Simulation summary

- non-crystalline In–Ga–Zn oxide with [In]:[Ga]:[Zn] = 1:1:2, 12 non-hydroxyl O atoms (those within 4 Å of the defect) at interstitial H (charge +1; as a hydroxyl; nearest metals Ga at 2.4 Å, Zn at 2.5 Å, Ga at 3.2 Å, In at 3.3 Å and In at 3.6 Å): r2SCAN (remark: not checked against measurements; a learned potential made the glass; without the cell's charged background, about 0.2 eV higher per unit of positive charge) initial-state ⟨E_B(defect) − E_B(no defect)⟩ for the O 1s level of the same atoms 0.09 eV
- O_N substitutional defect at the 180° DW on (10-10) in wz-GaN, zigzag inversion domain wall IDB*, defect charge +1, one defect in every 99 Å² of wall plane, wall held planar throughout its motion: LDA on r2SCAN+rVV10 geometries (remark: not checked against measurements; the path didn't fully converge; uncorrected for its images' field, which can attract the wall) activation energy of the single wall step that crosses the defect, taken in the easier direction 3.133 eV, ΔE‡ of the domain-wall step through the defect, harder direction 3.404 eV, overall activation energy for the domain wall to cross the defect, easier direction 3.659 eV, overall activation energy for the domain wall to cross the defect, harder direction 3.669 eV
- free-standing (001) slab of tetragonal (P42/nmc) ZrO2 with 6 cation layers, orientation given for a 3.6 × 3.6 × 5.2 Å bulk cell, top and bottom each with 1 × (O exchanged for 2 F) per 26 Å²: LDA on r2SCAN+rVV10 geometries (remark: not checked against measurements) polymorph energy of the bulk from which the slab was cut, measured from the monoclinic (P21/c) bulk 54.7 meV per cation
- carbon as an impurity at the asymmetrical 86° (8 -9 1 5)//(4 -3 -1 -15) boundary in h.c.p. ruthenium, most stable arrangement found, 3.86 solute atoms per nm²: PBEsol (remark: not checked against measurements; the solute changed the boundary's structure) segregation energy per solute, mean, from its most favourable site in bulk Ru (negative if bound) -1.66 eV